First-principles data

orthorhombic MnGaCu2Se4 (Fmm2) was studied in DFT (PBEsol), where its magnetic moment equals 0.50 μB per atom. MnNbZn4 (F-43m) was studied in SCAN, where its magnetic moment equals 0.12 μB per atom. Within r²SCAN+rVV10, monoclinic CrIBr2 (C2) (AFM, alternating (001) planes) is found to have a magnetic moment of 0.00 μB per atom. Within BEEF-vdW, orthorhombic Ni2PdFe2Mn (Pmmm) is found to have a magnetic moment of 0.00 μB per atom.